Calculated properties

r2SCAN+U gives NiTiMoO6 (Pna2_1) (remark: the magnetic order is undecided) a maximum on-site magnetic moment of 1.67 μB, a magnetization of 0.24 T and an energy of the lowest non-ferromagnetic order relative to the ferromagnetic state of 0.0 meV per magnetic atom.

r2SCAN meta-GGA gives Sc2Ta2N (P4/nmm) (remark: the magnetic order is undecided) a maximum on-site magnetic moment of 0.48 μB, a magnetization of 0.03 T, a magnitude of the spin polarization at the Fermi level of 3 % and an energy of the lowest non-ferromagnetic order relative to the ferromagnetic state of 0.0 meV per magnetic atom.

r2SCAN+U gives ZnFeO2 (Pca2_1) a maximum on-site magnetic moment of 3.28 μB, a magnetization of 0.00 T and an energy of the lowest non-ferromagnetic order relative to the ferromagnetic state of -46 meV per magnetic atom.

r2SCAN+U gives Sr2LaCoO5 (Pna2_1) a maximum on-site magnetic moment of 2.77 μB, a magnetization of 0.00 T and an energy of the lowest non-ferromagnetic order relative to the ferromagnetic state of -6 meV per magnetic atom.

r2SCAN meta-GGA predicts that CrCoGa (P-3m1) has a maximum on-site magnetic moment of 3.07 μB, a magnetization of 0.13 T, a magnitude of the spin polarization at the Fermi level of 14 % and an energy of the lowest non-ferromagnetic order relative to the ferromagnetic state of -219.2 meV per magnetic atom.

r2SCAN meta-GGA predicts that CaPtOF2 (Pmm2) (remark: the magnetic order is undecided) has a maximum on-site magnetic moment of 0.37 μB, a magnetization of 0.02 T and a magnitude of the spin polarization at the Fermi level of 28 %.

r2SCAN meta-GGA gives Ti2NiB2 (Cmmm) (remark: the magnetic order is undecided) a maximum on-site magnetic moment of 0.22 μB, a magnetization of 0.00 T, a magnitude of the spin polarization at the Fermi level of 0.00 % and an energy of the lowest non-ferromagnetic order relative to the ferromagnetic state of -2 meV per magnetic atom.

r2SCAN meta-GGA gives Mn3AlAs3 (Cm) (remark: the magnetic order is undecided) a maximum on-site magnetic moment of 4.17 μB, a magnetization of 0.39 T and an energy of the lowest non-ferromagnetic order relative to the ferromagnetic state of -305 meV per magnetic atom.

r2SCAN meta-GGA gives Cr2ZnGe (F-43m) a maximum on-site magnetic moment of 3.31 μB, a magnetization of 0.04 T, a magnitude of the spin polarization at the Fermi level of 29 % and an energy of the lowest non-ferromagnetic order relative to the ferromagnetic state of -576 meV per magnetic atom.

r2SCAN+rVV10 gives ordered NiSe0.5S0.5 (P2_1/m) a maximum on-site magnetic moment of 0.81 μB, a magnetization of 0.00 T, a magnitude of the spin polarization at the Fermi level of 0.00 % and an energy of the lowest non-ferromagnetic order relative to the ferromagnetic state of -13 meV per magnetic atom.

r2SCAN+U predicts that Mg2HgNi3O6 (R-3m) has a maximum on-site magnetic moment of 1.70 μB, a magnetization of 0.00 T and an energy of the lowest non-ferromagnetic order relative to the ferromagnetic state of -4 meV per magnetic atom.

r2SCAN meta-GGA gives Ba6Ni2O9 (Pmmm) (remark: the magnetic order is undecided) a maximum on-site magnetic moment of 1.06 μB, a magnetization of 0.09 T, a magnitude of the spin polarization at the Fermi level of 53 % and an energy of the lowest non-ferromagnetic order relative to the ferromagnetic state of 1.6 meV per magnetic atom.

r2SCAN+rVV10 gives Cr2Sn2S5 (Pc) (remark: the magnetic order is undecided) a maximum on-site magnetic moment of 2.80 μB, a magnetization of 0.38 T and an energy of the lowest non-ferromagnetic order relative to the ferromagnetic state of 0.0 meV per magnetic atom.

r2SCAN meta-GGA predicts that Sr3Mo2Al3 (Cmcm) has a maximum on-site magnetic moment of 1.70 μB, a magnetization of 0.00 T, a magnitude of the spin polarization at the Fermi level of 0.00 % and an energy of the lowest non-ferromagnetic order relative to the ferromagnetic state of -33 meV per magnetic atom.

r2SCAN meta-GGA predicts that TiTaCr (Cmcm) has a maximum on-site magnetic moment of 1.83 μB, a magnetization of 0.01 T, a magnitude of the spin polarization at the Fermi level of 33 % and an energy of the lowest non-ferromagnetic order relative to the ferromagnetic state of -56 meV per magnetic atom.

DFT (PBEsol) gives Hf25Zr6FeC32 (Pm-3m) a maximum on-site magnetic moment of 1.95 μB, a magnetization of 0.00 T, a magnitude of the spin polarization at the Fermi level of 0.00 % and an energy of the lowest non-ferromagnetic order relative to the ferromagnetic state of -28 meV per magnetic atom.